Simulation summary

formula; system; method; remark; result
amorphous In-Zn oxide (In:Zn = 1:2); H on metal at interstitial H (charge -1); LAK on r2SCAN geometries; "such values missed their lab check, which had only other elements; a learned potential made the glass; some sites may ionize in a larger cell; some sites aren't minima in HSE06; some sites include a lasting rearrangement of the glass; most sites probably have a lower form"; "size of the quadrupole coupling C_Q of ²H (mean over the 6 sites where it's bonded to 1 In and 2 Zn) 0.053 MHz; size of the quadrupole coupling C_Q of ²H (mean over the 6 sites where it's bonded to 2 Zn) 0.053 MHz"
GaSb (F-43m) at 6.25% Te occupancy of the Sb site (1.1×10²¹ Te atoms per cm³); periodic array of neutral dopants, at the undoped r2SCAN+rVV10 lattice, no spin-orbit coupling; r2SCAN; the same calculation in HSE06 missed its lab check; calculated change in the band gap (undoped host with as many electrons in jellium) 0.000 eV
lone Cl ad-atom directly on NiAl(110), with no layer in between; -; rev-vdW-DF2; not checked against measurements; adsorption energy from the free atom (negative if bound) -3.274 eV
wurtzite beryllium oxide; complex formed by B incorporated on the Be sublattice and B incorporated on the Be sublattice, in its lowest form at each charge; HSE06; "the pair may not be bound; not checked against measurements"; "relaxation volume (charge +2, Fermi level at the valence band top) -3.6 Å³; relaxation volume (charge +2, Fermi level at the conduction band bottom) 12.5 Å³; slope of the formation energy with tensile biaxial strain in the (001) plane (charge +2, Fermi level at the valence band top) 188 meV/%; slope of the formation energy with tensile strain under uniaxial stress along [100] (charge +2, Fermi level at the valence band top, minimum over orientations) 70 meV/%; slope of the formation energy with tensile strain under uniaxial stress along [100] (charge +2, Fermi level at the valence band top, maximum over orientations) 72 meV/%"